Computed values

Compound, System, Theory, Remark, Result
gaseous Ir(thd)(CO)2⁺, "doublet, cation of: dicarbonyl(2,2,6,6-tetramethyl-3,5-heptanedionato)iridium", ωB97X-D3(BJ), -, "q_Hirshfeld(Ir) 0.47 e; Hirshfeld charge on the 2,2,6,6-tetramethyl-3,5-heptanedionato ligand 0.15 e; Hirshfeld charge per carbonyl ligand 0.19 e; Hirshfeld spin population on the Ir atom 0.97; Hirshfeld spin population on the 2,2,6,6-tetramethyl-3,5-heptanedionato ligand 0.02; Hirshfeld spin population on each CO ligand 0.00"
gaseous IrCp(C2H4)⁻, "doublet, anion of: (cyclopentadienyl)(ethylene)iridium", ωB97X-D3(BJ), -, q_Hirshfeld(Ir) -0.03 e; Hirshfeld charge of the cyclopentadienyl ligand -0.50 e; Hirshfeld charge on the C2H4 ligand -0.47 e; Hirshfeld spin population on the Ir atom 0.75; Hirshfeld spin population on the Cp ligand 0.18; Hirshfeld spin population on the ethylene ligand 0.07
gaseous IrCp(CO)(N2)⁻, "doublet, in loosely held pieces, anion of: carbonyl(cyclopentadienyl)(dinitrogen)iridium", ωB97X-D3(BJ), -, q_Hirshfeld(Ir) -0.14 e; Hirshfeld spin population on the Ir atom 0.70
gaseous Ir(PF3)4, name: tetrakis(trifluorophosphine)iridium, ωB97X-D3(BJ), -, q_Hirshfeld(Ir) -0.24 e; Hirshfeld charge on each trifluorophosphine ligand 0.06 e; Hirshfeld spin population on the Ir atom 0.42; Hirshfeld spin population on each trifluorophosphine ligand 0.14
gaseous IrCp(CO)2, name: dicarbonyl(cyclopentadienyl)iridium, ωB97X-D3(BJ), -, q_Hirshfeld(Ir) 0.04 e; Hirshfeld charge of the cyclopentadienyl ligand 0.05 e; Hirshfeld charge per carbonyl ligand -0.05 e
gaseous Ir(C5Me5)(cod)⁺, "doublet, cation of: (1,5-cyclooctadiene)(pentamethylcyclopentadienyl)iridium", ωB97X-D3(BJ), -, "q_Hirshfeld(Ir) 0.26 e; Hirshfeld charge on the pentamethylcyclopentadienyl ligand 0.47 e; Hirshfeld charge on the 1,5-cyclooctadiene ligand 0.28 e; Hirshfeld spin population on the Ir atom 0.42; Hirshfeld spin population on the pentamethylcyclopentadienyl ligand 0.30; Hirshfeld spin population on the 1,5-cyclooctadiene ligand 0.28"
gaseous IrBr2⁺, "quintet, cation of: iridium dibromide", ωB97X-D3(BJ), a ground state's spin is unsure, q_Hirshfeld(Ir) 0.64 e; q_Hirshfeld per Br atom 0.18 e; Hirshfeld spin population on the Ir atom 2.85; per-atom Br Hirshfeld spin population 0.57
gaseous Ir(C5Me5)(C2H4)⁻, "doublet, anion of: (ethylene)(pentamethylcyclopentadienyl)iridium", ωB97X-D3(BJ), -, q_Hirshfeld(Ir) 0.02 e; Hirshfeld charge on the pentamethylcyclopentadienyl ligand -0.54 e; Hirshfeld charge on the C2H4 ligand -0.48 e; Hirshfeld spin population on the Ir atom 0.72; Hirshfeld spin population on the pentamethylcyclopentadienyl ligand 0.21; Hirshfeld spin population on the ethylene ligand 0.07